Calculated properties

HSE run on ordered Sn₀.₅Ge₀.₅Se₀.₃₇₅S₀.₁₂₅Te₀.₅ (space group Cm, #8) (remark: doubtful: it includes the strain energy of another functional's geometry) finished: energy of mixing from SnGeSTe and SnGeSeTe in the Pm structure = 2.088 meV/atom